Within r2SCAN, the neutral Ti_Nb defect (site 1 of 3) in intermetallic Ti4Nb3 [P21/m] (28-atom cell, Nb-rich) is found to have a defect formation energy of 0.00 eV.

A (11-20) slab of intermetallic La2PtPd [R-3m] (6.3 Å film) was studied in r2SCAN, where its calculated bandgap equals 0.00 eV.

A (10-10) slab of BaNi2Ge (barium nickel germanide) [P63/mmc] (3.6 Å film) was studied in r2SCAN, where its mean NN distance equals 2.500 Å, its z_max − z_min of the slab's atomic positions equals 2.213 Å and its shortest interatomic distance equals 2.294 Å.

Within PBEsol, the Sn_Al defect (15-fold site) in Nb3CrAl2C2 (niobium chromium aluminum carbide) [P3m1] (1 in 8) is found to have a substitutional energy of 0.27 eV.

The neutral Rh_i defect in intermetallic Rh2Al3 [P-3m1] (30-atom cell) was studied in HSE06, where its DOS near E_F (about ±0.4 eV) equals 0.305 states/eV per atom.

Within r2SCAN+D3(BJ)-ATM, intermetallic ScNbRuRh [F-43m] is found to have an atomic volume of 15.9 Å³ per atom.

A (11-20) slab of intermetallic Rh2Co4Pt [R3m] (6.5 Å film) was studied in PET-OMat-S (machine-learned potential), where its surface energy equals 2.27 J m⁻².

Within MS1, ordered Mg0.625Zn0.375O [F222] is found to have a calculated maximum gap around the Fermi energy of 3.128 eV and a calculated energy gap between occupied and unoccupied states of 3.128 eV.